Simulation summary

Calculations on AgIn5Se8(001) [P-42m] covered by Fe3Si(110) [Fm-3m] with r2SCAN+rVV10 with HSE06 band edges (remark: this method failed a lab check: a barrier's change between two metals on one substrate) yield an electron barrier of 0.50 eV and a hole barrier of 0.68 eV.
With r2SCAN+rVV10, we obtain for P63/mmc MoS2(0001) on P-3m1 SnSe2(0001) a work of separation of 0.26 J/m², a shortest distance across of 3.44 Å and an interface dipole of -0.01 eV.
Calculations on Cu2HgSiTe4(001) [I-42m] covered by InGaAs2(100) [P-4m2] [zincblende (110)] with r2SCAN+rVV10 with HSE06 band edges yield a valence offset (film less substrate) of -0.21 eV and a conduction offset (film less substrate) of -0.34 eV.
Calculations on Pnma LaYO3(100) on P-6m2 WN(10-10) with r2SCAN+rVV10 (remark: an idealized interface; this method failed its lab check) yield an inverse interface capacitance with frozen ions of 1.5 m²/F and an added equivalent oxide thickness with frozen ions of 0.5 Å.